First-principles data

At the r²SCAN level, a (101) film of TaAu (about 8 Å thick ({221} on the underlying cubic axes), with Cu for the outermost Au) shows a density of electronic states g(E) within roughly 0.2 eV on either side of the Fermi level of 0.581 states/eV per atom.